Formula	System	Method	Remark	Quadrupole coupling C_Q of ¹⁷O [MHz]	Field-gradient asymmetry η
a-InGaZnO$_4$	O atom (bonded to 2 Ga and 1 Zn; 3.85 Å from the defect) at an O vacancy holding one H (charge -1; as H on metal; the missing O was bonded to 1 In, 1 Ga and 1 Zn; nearest metals Zn at 2.0 Å, In at 2.1 Å, Ga at 2.2 Å, Ga at 2.6 Å and Ga at 2.9 Å)	DFT (r2SCAN)	such values missed their lab check; a learned potential made the glass; it may ionize in a larger cell; metals trap two of the electrons, and in HSE06 such forms are almost never as stable as charge +1	5.24	0.52